Calculated properties

formula	space group	case	theory	remark	result	expt.
SrS3	-	(100) film, about 13 Å thick, with Se for the outermost S	BEEF-vdW	-	ionization energy 5.69 eV	-
CoPt2Ni3	No. 156	-	DFT (r2SCAN)	-	elastic constant C13 124.8 GPa; elastic constant C33 357.7 GPa; elastic constant C44 72.72 GPa; largest spin moment on one atom 2.078 μB; Poisson's ratio (Hill average) 0.310; longitudinal speed of sound in a polycrystal 5.008 km/s	-
Hf3MoC2Si2	No. 156	-	DFT (r2SCAN)	-	density of states within about 0.4 eV of the Fermi level 0.286 states/eV per atom	-
ordered CdSe0.5Te0.5	No. 129	-	r2SCAN+D4	-	density of states within about 0.2 eV of the Fermi level 0.219 states/eV per atom	-
PdAuAg4	C2/m	(100) surface, 17.0 Å film	HSE12	-	work function 4.04 eV	-
NbW2(100)	No. 65	8.0 Å film	hybrid DFT (HSE06)	doubtful: it includes the strain energy of another functional's geometry	surface energy 3.94 J/m²	-
sodium iodate	No. 62	neutral oxygen vacancy (site 2 of 2), 40-atom cell, from the pure elements	DFT (PBEsol)	doubtful: two programs disagree under PBEsol	formation energy 1.78 eV	-
gallium arsenide	No. 136	tin incorporated on the arsenic sublattice, 1 in 16	hybrid DFT (HSE06)	doubtful: the cell isn't fully relaxed	calculated widest gap near the Fermi level 0.769 eV; calculated gap between filled and empty levels 0.000 eV	undoped GaAs (sphalerite, F-43m): band gap = 1.43 eV (at Γ)
Y3Rh3In2	No. 193	neutral yttrium vacancy, 32-atom cell, from the pure elements	DFT (r2SCAN)	-	formation energy 3.39 eV	-
InSbTe2(10-10)	No. 166	3.8 Å film	hybrid DFT (HSE06)	-	calculated band gap 0.00 eV	-
Sc3MnRu2	P4/mmm	-	MACE-MPA-0 (machine-learned potential)	-	volume 17.2 Å³ per atom	-
NiCu2Zn3	No. 164	silver incorporated on the copper sublattice (site 3 of 3), 1 in 12	DFT (PBEsol)	-	density of states within about 0.4 eV of the Fermi level 0.350 states/eV per atom	-
Fe3Sn	-	(10-10) film, about 9 Å thick, with Ga for the outermost Sn	hybrid DFT (HSE06)	-	calculated band gap 0.00 eV	-
CdGeTeO6(11-20)	No. 149	10.1 Å film	DFT (r2SCAN)	-	calculated band gap 1.37 eV	-
NaScP2S6	No. 43	iodine incorporated on the sulfur sublattice (site 2 of 3), 1 in 24	hybrid DFT (HSE06)	-	substitution energy 1.29 eV	-
Mg3PdGa2Al3	P-62m	-	DFT (PBEsol)	without LO-TO splitting	highest zone-center phonon 302 cm⁻¹	-
Rb2CdNiF6	Fm-3m	neutral F vacancy, 30-atom cell	DFT (r2SCAN)	not the ground state	net spin moment of the cell 5 μB; largest spin moment on one atom 1.743 μB	-
NiZn6	Cmcm	-	DFT (r2SCAN)	-	lattice constant a 7.209 Å; lattice constant b 6.399 Å; lattice constant c 8.410 Å	-
KTl	No. 64	neutral oxygen interstitial defect, 24-atom cell, Tl-rich	TM	doubtful: it includes the strain energy of another functional's geometry	formation energy -2.42 eV	-
InAlN2	Pna21	(100) surface, 8.6 Å film	HSE12s	-	calculated smallest direct gap 2.335 eV	Al0.5In0.5N (alloy, wurtzite, P63mc): optical gap = 2.56 eV (film, sputtered on sapphire, degenerate n-type 10^20-10^21 cm-3, Burstein-Moss shifted)
Pt5AgSi	No. 123	aluminum incorporated on the silicon sublattice, 1 in 4	r2SCAN+SOC	-	density of states within about 0.4 eV of the Fermi level 0.699 states/eV per atom	-
In7Ag	No. 187	-	HSE03	-	calculated band gap 0.00 eV	-
CaV2O5	No. 59	manganese incorporated on the vanadium sublattice, 1 in 8	DFT (r2SCAN)	-	lattice constant a 3.580 Å; lattice constant b 11.30 Å; lattice constant c 4.888 Å; mean distance from the doped site to its nearest neighbour 1.717 Å; change in volume per atom -0.694 %	-
LaPt4Au8	No. 139	-	DFT (PBEsol)	-	formation energy -0.26 eV per atom	-
CsBiSSe	No. 160	-	DFT (r2SCAN)	-	shear modulus (Hill average) 20.72 GPa; Young's modulus (Hill average) 52.44 GPa; elastic constant C11 65.55 GPa; elastic constant C12 18.61 GPa; elastic constant C13 24.92 GPa; elastic constant C33 68.47 GPa	-
Mg3Pd4Al2	P-3m1	(10-11) surface, 10.3 Å film	hybrid DFT (HSE06)	-	calculated band gap 0.00 eV	-
SrMg2Y(110)	No. 123	11.1 Å film	hybrid DFT (HSE06)	-	calculated band gap 0.00 eV	-
CsGdMnSe3	No. 63	antimony incorporated on the selenium sublattice (next to 2 Mn), 1 in 18	PBEsol+DMFT	not the ground state	largest lasting moment of a d shell in the paramagnet 4.713 μB; largest instantaneous moment of a d shell 4.745 μB	-
CaNi2Cu4	No. 139	-	DFT (r2SCAN)	-	density of states within about 0.2 eV of the Fermi level 0.542 states/eV per atom	-
Y4CTe2	No. 12	-	DFT (r2SCAN)	-	shortest distance between two atoms 2.444 Å	-
ordered InTe0.25Se0.375S0.375	No. 6	neutral selenium-on-sulfur antisite defect (site 2 of 3), 32-atom cell	GW (G0W0@r2SCAN)	-	calculated widest gap near the Fermi level 1.278 eV; calculated gap between filled and empty levels 1.278 eV	-
In2Te(010)	No. 63	19.4 Å film	DFT (r2SCAN)	-	mean distance to the nearest neighbour 3.032 Å; distance between the film's outermost nuclei 17.88 Å; shortest distance between two atoms 2.951 Å	-